Calculated properties

We ran HSE on N on Ge's site next to interstitial O in diamond-cubic Ge [Fd-3m] (at the measured lattice, charge 0, spin 1/2, about C1 symmetry, nucleus: Ge with 4 Ge at 2.45 Å, 4.03 Å from the atom with the most spin, the lower in isotropic coupling's size of 2 such) (remark: rough, as it's sensitive to the k-mesh; the isotropic part lacks core polarization) and found that its isotropic component of the germanium-73 hyperfine tensor is -12.2 MHz and its ⁷³Ge anisotropic hf coupling A_aniso (A∥ = A_iso + 2A_aniso) is -2.10 MHz.